We ran DFT-r2SCAN on the 60 Zn atoms in amorphous indium zinc oxide with an atomic In:Zn ratio of 1:5 (defect-free, quenched sample 4) (remark: not checked against measurements; a learned potential made the glass) and found that its σ of the initial-state Zn 1s CLS over atoms is 0.26 eV, its lowest initial-state Zn 1s core-level shift (CLS) with respect to the mean binding energy is -0.51 eV and its maximum initial-state Zn 1s CLS (site BE minus the atoms' mean BE) is 1.07 eV.